{"formula": "a free-standing (111) film of 2 cation layers cut from polar orthorhombic (Pca21) Hf0.5Zr0.5O2", "case": "polar axis c, Hf and Zr in alternate planes, with 4 H2O taken up on each face and 1 × (H⁺ taken off on the positive face and H⁺ added on the negative face) per 45 Å² cell", "xc": "r2SCAN+rVV10", "remark": "not checked against measurements; some molecules are loosely bound and turn easily; sensitive to the arrangement of H; the k-mesh can miss a band edge", "electron affinity χ of the negatively poled surface [eV]": 0.73}